Simulation summary

MS0 run on HfSi2 (C2/c), Ga substituting for Hf, 1 in 10 (remark: doubtful: it includes the strain energy of another functional's geometry) finished: substitution energy = 4.0 eV
LDA run on In2Al3As5(010) surface (Cm), 8.3 Å thin film (remark: doubtful: it includes the strain energy of another functional's geometry) finished: surface energy = 0.8 J/m^2
r2SCAN run on La8As5S3 (R-3m), neutral As vacancy (site 2 of 3), 32 atoms/cell finished: density of electronic states g(E) within roughly 0.4 eV on either side of the Fermi level = 0.440 states/eV per atom
r2SCAN+rVV10 run on Ta2Cr2O11 (R-3m), ultrathin sheet, 1L finished: electron affinity χ = 6.5 eV
PBEsol run on ThMn12 (I4/mmm), Mo dopant on a Mn site (14-fold site), 1-in-24 replacement (remark: doubtful) finished: unit-cell parameter a = 8.358 Å, lattice parameter c = 4.535 Å
WC run on InGaSb2 (C222), Sn dopant on an In site (site 2 of 2), 1-in-9 replacement (remark: doubtful: the cells may differ in a second way, such as a distortion that only some of them made, so their differences needn't come from the stated change) finished: density of electronic states g(E) within roughly 0.4 eV on either side of the Fermi level = 0.434 states/eV per atom
PET-OMat-S (machine-learned potential) run on LaIrAl (P-62m) finished: bulk modulus = 102 GPa
PBEsol run on La3In3Sc2O12 (R3) finished: calculated electronic band gap = 2.4 eV
v2-sregTM run on NbRh (Pmma), In dopant on a Rh site (site 1 of 2), 1-in-12 replacement finished: density of electronic states g(E) within roughly 0.4 eV on either side of the Fermi level = 0.856 states/eV per atom
HSE06 run on SrNiGe2 (R-3m), neutral Ge on the Ni site, relative to the pure elements, supercell of 32 atoms (remark: doubtful: it includes the strain energy of another functional's geometry) finished: E_form = 1.6 eV
r2SCAN run on WCrO4(010) surface (Cmmm), 10.0 Å thin film (remark: not the ground state) finished: net magnetic moment μ = 0.6 μ_B/atom
r2SCAN run on antiperovskite Ca3GeN, Si dopant on a Ge site, 1-in-8 replacement finished: unit-cell parameter a = 4.791 Å, average nearest-neighbor distance at the 12-coordinate dopant site = 3.379 Å, change in average atomic volume = -0.058 %
revPBE0 run on K2H2MnOF5 (P21/m), neutral O vacancy, 44 atoms/cell (remark: not the ground state; doubtful) finished: calculated widest gap in the density of states around EF = 3.987 eV
PBE0 run on In2Al3P5 (Cm) finished: calculated widest gap in the density of states around EF = 2.529 eV, calculated HOMO-LUMO energy gap ΔEHL = 2.529 eV
MACE-MPA-0 (machine-learned potential) run on Zr2Nb2Pd (I4/mmm) (remark: without LO-TO splitting) finished: ω_max(Γ) = 198 1/cm
r2SCAN-L run on LaRh6Se8 (R-3), B substituting for Se (3-fold site), 1 in 16 finished: density of electronic states g(E) within roughly 0.4 eV on either side of the Fermi level = 0.481 states/eV per atom
PET-OMat-S (machine-learned potential) run on CeNi2Al3 (P6/mmm), Sr dopant on a Ce site, 1-in-6 replacement finished: substitution energy = 1.3 eV
PET-OMat-S (machine-learned potential) run on CaPtP(110) surface (P213), 8.7 Å thin film finished: surface energy = 0.8 J/m^2
HSE06 run on BaScAuS3 (Cmcm), Zn dopant on an Au site, 1-in-6 replacement finished: calculated widest gap in the density of states around EF = 2.097 eV, calculated HOMO-LUMO energy gap ΔEHL = 0.000 eV
rev-vdW-DF2 run on HfPd2Ag (P4/mmm), Ta dopant on a Hf site, 1-in-8 replacement finished: density of electronic states g(E) within roughly 0.4 eV on either side of the Fermi level = 0.420 states/eV per atom
PET-OMat-S (machine-learned potential) run on Mg2CuInS4 (I-42m) finished: formation energy per atom = -0.9 eV atom⁻¹
PBEsol run on Ir4BiAs3S4 (R3) finished: harmonic average of the effective mass of holes over crystal directions = 0.501 m₀, G_VRH = 104.1 GPa, Hill Young's modulus EH = 260.5 GPa, ω_max(Γ) of the simulation cell = 400.2 1/cm, ΔE_mix vs. P213 IrBiS and P213 IrAsS = 51.82 meV atom⁻¹, ν_VRH = 0.252
HISS run on Sc2MoMn(110) surface (P4mm), 4.3 Å thin film finished: workfunction = 3.9 eV
HSEsol+SOC run on Ni6CuAl5 (C2/m), Ga substituting for Ni (next to 7 Al, 1 Cu and 6 Ni), 1 in 12 finished: density of electronic states g(E) within roughly 0.4 eV on either side of the Fermi level = 0.284 states/eV per atom